## Na3NXe (space group Pm-3m)
r2SCAN+rVV10 results
formation energy: 0.2 eV per atom

## cubic LuCo<sub>4</sub>In (space group F-43m)
r2SCAN meta-GGA results
formation energy: -0.1 eV per atom

## hexagonal Pd<sub>6</sub>SiTe<sub>2</sub> (space group P-62m)
DFT (PBE) results
formation energy: -0.4 eV per atom

## trigonal LuSiI (space group P-3m1)
r2SCAN+rVV10 results
formation energy: -1.0 eV per atom

## cubic Ti<sub>2</sub>NbIn (space group Fm-3m)
DFT (PBEsol) results
formation energy: -0.1 eV per atom

## K2PdI2Br4 (space group C2/m, No. 12)
r2SCAN+rVV10 results
formation energy: -1.0 eV per atom

## ZrRhBi (space group F-43m)
rev-vdW-DF2 results
formation energy: -0.7 eV per atom

## rhombohedral Li<sub>6</sub>Ca<sub>2</sub>MgO<sub>6</sub> (space group R-3)
r2SCAN meta-GGA results
formation energy: -2.4 eV per atom

## orthorhombic Al<sub>2</sub>Te<sub>3</sub> (space group Imm2)
r2SCAN meta-GGA results
formation energy: -0.5 eV per atom
experimental value: Al2Te3 (phase not stated): formation enthalpy -78 kcal/mol (298 K, combustion microbomb calorimetry)

## tetragonal BaGa<sub>2</sub>O<sub>4</sub> (space group I-4)
r2SCAN meta-GGA results
formation energy: -2.4 eV per atom

## tetragonal Y<sub>2</sub>Pb<sub>5</sub>Sn (space group P4/mmm)
r2SCAN meta-GGA results
formation energy: -0.4 eV per atom

## TcIr3PtBe3 (space group I4/mmm)
r2SCAN meta-GGA results
formation energy: -0.6 eV per atom

## tetragonal Li<sub>6</sub>NCl<sub>3</sub> (space group I4/m)
r2SCAN+D4 results
formation energy: -1.4 eV per atom

## hexagonal Ni<sub>3</sub>In<sub>2</sub>Ga (space group P6/mmm)
r2SCAN meta-GGA results
formation energy: -0.2 eV per atom

## orthorhombic CaLaO<sub>2</sub>I (space group Cmcm)
HSE06 hybrid DFT results
formation energy: -2.9 eV per atom

## tetragonal ScZrFe<sub>4</sub>Si<sub>4</sub> (space group P4/mmm)
r2SCAN meta-GGA results
formation energy: -0.5 eV per atom